Simulation summary

r²SCAN+rVV10 gives a WS2 multilayer made of 4 monolayers ordered AbA, BaB, AcA, CaC from bottom to top (sites lettered from the bottom, anions in capitals) a van der Waals gap between the facing atomic planes of layers 1 and 2 from the bottom of 3.133 angstrom, a van der Waals gap between the facing atomic planes of layers 2 and 3 from the bottom of 3.124 angstrom and a van der Waals gap between the facing atomic planes of layers 3 and 4 from the bottom of 3.133 angstrom.
rev-vdW-DF2 predicts that a 5-layer stack of MoS2 in AbA CaC BcB CaC AbA stacking (sites lettered from the bottom, anions in capitals) (remark: not checked against measurements) has a van der Waals gap between the facing atomic planes of layers 1 and 2 from the bottom of 3.019 angstrom, a van der Waals gap between the facing atomic planes of layers 2 and 3 from the bottom of 3.018 angstrom, a van der Waals gap between the facing atomic planes of layers 3 and 4 from the bottom of 3.018 angstrom and a van der Waals gap between the facing atomic planes of layers 4 and 5 from the bottom of 3.019 angstrom.
r²SCAN+rVV10 gives a 5-layer stack of BN in Ab Ca Ac Ca Ac stacking (sites lettered from the bottom, anions in capitals) a van der Waals gap between the facing atomic planes of layers 1 and 2 from the bottom of 3.275 angstrom, a van der Waals gap between the facing atomic planes of layers 2 and 3 from the bottom of 3.269 angstrom, a van der Waals gap between the facing atomic planes of layers 3 and 4 from the bottom of 3.269 angstrom and a van der Waals gap between the facing atomic planes of layers 4 and 5 from the bottom of 3.285 angstrom.
LDA predicts that 3L WSe2 (AbA CaC AbA) (sites lettered from the bottom, anions in capitals) (remark: not checked against measurements) has a van der Waals gap between the facing atomic planes of layers 1 and 2 from the bottom of 3.083 angstrom and a van der Waals gap between the facing atomic planes of layers 2 and 3 from the bottom of 3.083 angstrom.